Q: What does PET-OMat-S (machine-learned potential) give for TiNbC in #156 (remark: doubtful: the cell is unstable against strain in DFT)?
A: The shear modulus (Hill average) is 58.48 GPa, the Young's modulus (Hill average) is 157.0 GPa, the elastic constant C11 is 336.4 GPa, the elastic constant C12 is 86.19 GPa, the elastic constant C13 is 83.34 GPa and the elastic constant C33 is 312.5 GPa.

Task: estimate the DFT (LDA) result for LaSn₂Pb in #123.
Answer: shear modulus (Hill average) 31.25 GPa, Young's modulus (Hill average) 80.89 GPa, highest zone-centre vibration of the computed cell 144.1 cm⁻¹, energy of mixing from LaPb3 and LaSn3 in the Pm-3m structure 6.288 meV/atom, Poisson's ratio (Hill average) 0.294 and longitudinal speed of sound in a polycrystal 3.432 km/s

Task: estimate the PET-OMat-S (machine-learned potential) result for VTa₂C₃ in #164.
Answer: shear modulus (Hill average) 188.2 GPa, Young's modulus (Hill average) 466.2 GPa, elastic constant C11 536.6 GPa, elastic constant C12 174.8 GPa, elastic constant C13 186.9 GPa and elastic constant C33 508.9 GPa

Measurements on CuCl (F-43m) find a shear modulus of 8.9 GPa, a Young's modulus of 24.8 GPa, a C11 of 45.4 GPa (sphalerite), a C12 of 36.3 GPa (cubic, single crystal, 298 K) and a C44 of 15.35 GPa (sphalerite).
Task: estimate the DFT (PBEsol) result for zinc-blende CuCl in #216.
Answer: shear modulus (Hill average) 10.17 GPa, Young's modulus (Hill average) 28.95 GPa, elastic constant C11 69.87 GPa, elastic constant C12 58.51 GPa, elastic constant C44 15.03 GPa and highest zone-centre vibration of the computed cell 255.0 cm⁻¹

In experiments on KCl (Fm-3m), the shear modulus is 10 GPa, the Young's modulus is 24 GPa (298 K, forged single crystal), the C11 is 40.95 GPa (adiabatic), the C12 is 6.9 GPa (295 K) and the C44 is 6.33 GPa (NaCl structure, single crystal, 298 K, adiabatic, ultrasonic).
Q: What does DFT (PBEsol) give for rock-salt KCl in Fm-3m?
A: The shear modulus (Hill average) is 10.03 GPa, the Young's modulus (Hill average) is 25.53 GPa, the elastic constant C11 is 43.57 GPa, the elastic constant C12 is 6.19 GPa and the elastic constant C44 is 6.44 GPa.

Task: estimate the PET-OMAD-S (machine-learned potential) result for ordered Cd₀.₅Hg₀.₅Se in #115.
Answer: shear modulus (Hill average) 14.48 GPa, Young's modulus (Hill average) 39.67 GPa, elastic constant C11 75.69 GPa, elastic constant C12 31.72 GPa, elastic constant C13 45.53 GPa and elastic constant C33 60.53 GPa

Task: estimate the PET-MAD-S 1.6 (machine-learned potential) result for Pd2AuInSn in P3m1.
Answer: shear modulus (Hill average) 28.73 GPa, Young's modulus (Hill average) 79.12 GPa, elastic constant C11 147.4 GPa, elastic constant C12 98.62 GPa, elastic constant C13 69.86 GPa and elastic constant C33 193.4 GPa

Experiment gives NbB2 (P6/mmm) a Young's modulus of 637 GPa (ε, AlB2 type).
Q: What does DFT (PBEsol) give for AlB2-type NbB₂?
A: The shear modulus (Hill average) is 225.3 GPa, the Young's modulus (Hill average) is 541.6 GPa, the elastic constant C11 is 631.0 GPa, the elastic constant C12 is 113.8 GPa, the elastic constant C13 is 193.5 GPa and the elastic constant C33 is 469.1 GPa.

Q: What does PET-MAD-S 1.6 (machine-learned potential) give for InAuAgSn in P3m1?
A: The shear modulus (Hill average) is 11.10 GPa, the Young's modulus (Hill average) is 31.52 GPa, the elastic constant C11 is 74.23 GPa, the elastic constant C12 is 68.68 GPa, the elastic constant C13 is 47.09 GPa and the elastic constant C33 is 119.8 GPa.

When unstrained ZnSe (F-43m) is measured, the shear modulus is 29.1 GPa, the Young's modulus is 70.9 GPa, the Poisson's ratio is 0.28 (polycrystal, CVD) and the longitudinal speed of sound is 4.27 km/s (298 K).
Q: What does DFT (PBEsol) give for cubic ZnSe (biaxial ε∥ = -1%, (111) plane)?
A: The shear modulus (Hill average) is 28.69 GPa, the Young's modulus (Hill average) is 75.73 GPa, the energy relative to the unstrained cell is 2.321 meV/atom, the Poisson's ratio (Hill average) is 0.320 and the longitudinal speed of sound in a polycrystal is 4.458 km/s.

Task: estimate the DFT (PBEsol) result for B1 RbH.
Answer: shear modulus (Hill average) 9.15 GPa, Young's modulus (Hill average) 22.07 GPa, elastic constant C11 28.40 GPa, elastic constant C12 4.59 GPa, elastic constant C44 7.66 GPa and highest zone-centre vibration of the computed cell 579.4 cm⁻¹

Q: What does PET-OMAD-S (machine-learned potential) give for Lu₂VAsO₈ in #119?
A: The shear modulus (Hill average) is 53.13 GPa, the Young's modulus (Hill average) is 137.1 GPa, the highest zone-centre vibration of the computed cell is 848.8 cm⁻¹, the energy of mixing from LuVO4 and LuAsO4 in the I41/amd structure is -1.918 meV/atom, the Poisson's ratio (Hill average) is 0.291 and the longitudinal speed of sound in a polycrystal is 5.285 km/s.

Task: estimate the DFT (PBEsol) result for antifluorite Na₂S in #225 (biaxial ε∥ = -2%, (001) plane).
Answer: shear modulus (Hill average) 18.93 GPa, Young's modulus (Hill average) 47.78 GPa, energy relative to the unstrained cell 4.032 meV/atom, mean in-plane stress, positive in tension -1.308 GPa and Poisson's ratio (Hill average) 0.262

Q: What does DFT (PBEsol) give for K₃AuO in #221?
A: The shear modulus (Hill average) is 12.67 GPa, the Young's modulus (Hill average) is 31.73 GPa, the elastic constant C11 is 46.77 GPa, the elastic constant C12 is 8.58 GPa and the elastic constant C44 is 9.57 GPa.

Task: estimate the MACE-MPA-0 (machine-learned potential) result for ZrNbN in #156.
Answer: shear modulus (Hill average) 61.67 GPa, Young's modulus (Hill average) 165.5 GPa, elastic constant C11 307.5 GPa, elastic constant C12 100.6 GPa, elastic constant C13 118.4 GPa and elastic constant C33 283.1 GPa

Q: What does DFT (PBEsol) give for ordered Sn₀.₂₅Si₀.₇₅ in #115 (biaxial ε∥ = -0.75%, (001) plane)?
A: The shear modulus (Hill average) is 45.59 GPa, the Young's modulus (Hill average) is 114.7 GPa, the elastic constant C11 is 147.0 GPa, the elastic constant C12 is 33.05 GPa, the elastic constant C13 is 55.10 GPa and the elastic constant C33 is 128.4 GPa.

Q: What does PET-OMat-S (machine-learned potential) give for LiBePS₄ in #82?
A: The shear modulus (Hill average) is 20.66 GPa, the Young's modulus (Hill average) is 52.11 GPa, the elastic constant C11 is 63.70 GPa, the elastic constant C12 is 14.59 GPa, the elastic constant C13 is 30.21 GPa and the elastic constant C33 is 49.89 GPa.

Task: estimate the DFT (PBEsol) result for BeZnSeTe in #160 (uniaxial strain ∥ [0001]: +3%).
Answer: shear modulus (Hill average) 34.14 GPa, Young's modulus (Hill average) 85.67 GPa, elastic constant C11 112.1 GPa, elastic constant C12 36.70 GPa and elastic constant C13 26.89 GPa

Experiment gives Ge (Fd-3m) at ambient pressure a C12 of 48.23 GPa (single crystal, 298 K). Experiment gives Ge (cubic, Fd-3m) at ambient pressure a C11 of 129 GPa (single crystal, 298 K). Experiment gives Ge (diamond cubic, Fd-3m) at ambient pressure a shear modulus of 52 GPa (300 K, square root of c44(c11-c12)/2 from single-crystal constants). Experiment gives Ge (diamond, Fd-3m) at ambient pressure a Young's modulus of 136 GPa (isotropic polycrystal average) and a C44 of 67 GPa (single crystal).
Q: What does DFT (PBEsol) give for diamond-cubic Ge in Fd-3m (at 6 GPa)?
A: The shear modulus (Hill average) is 53.08 GPa, the Young's modulus (Hill average) is 134.3 GPa, the elastic constant C11 is 145.1 GPa, the elastic constant C12 is 70.29 GPa and the elastic constant C44 is 67.10 GPa.

Task: estimate the PET-OMat-S (machine-learned potential) result for Nb₃MoN₄ in #187.
Answer: shear modulus (Hill average) 165.9 GPa, Young's modulus (Hill average) 424.4 GPa, elastic constant C11 523.8 GPa, elastic constant C12 229.8 GPa, elastic constant C13 198.4 GPa and elastic constant C33 579.2 GPa

Measurements on SiC (hexagonal, P63mc) find a Young's modulus of 400 GPa (single crystal, whisker). Measurements on SiC (α, P63mc) find a shear modulus of 171 GPa.
Q: What does DFT (PBEsol) give for 2H-SiC in P63mc?
A: The shear modulus (Hill average) is 185.3 GPa, the Young's modulus (Hill average) is 434.9 GPa, the elastic constant C11 is 504.4 GPa, the elastic constant C12 is 110.0 GPa and the elastic constant C13 is 55.51 GPa.

Q: What does SevenNet-0 (machine-learned potential) give for WVC₂ in #187?
A: The shear modulus (Hill average) is 117.2 GPa, the Young's modulus (Hill average) is 312.3 GPa, the elastic constant C11 is 414.6 GPa, the elastic constant C12 is 240.8 GPa, the elastic constant C13 is 199.0 GPa and the elastic constant C33 is 746.0 GPa.

Experiment gives PbTe (Fm-3m) a shear modulus of 21.1 GPa (300 K, ultrasonic pulse-echo), a Young's modulus of 58 GPa, a C11 of 107.95 GPa (altaite, 298 K), a C12 of 7.64 GPa (single crystal, 303.2 K) and a C44 of 13.43 GPa (rock salt, 300 K).
Task: estimate the DFT (LDA) result for rock-salt PbTe.
Answer: shear modulus (Hill average) 29.73 GPa, Young's modulus (Hill average) 74.23 GPa, elastic constant C11 138.5 GPa, elastic constant C12 4.45 GPa and elastic constant C44 16.03 GPa

Task: estimate the DFT (PBE) result for oldhamite (CaS).
Answer: shear modulus (Hill average) 39.43 GPa, Young's modulus (Hill average) 96.17 GPa, elastic constant C11 123.8 GPa, elastic constant C12 23.89 GPa and elastic constant C44 33.65 GPa